Calculated properties

WAl5 (P6322) was studied in r²SCAN, where its electronic density of states near the Fermi level (within about 0.4 eV) equals 0.173 states/eV per atom.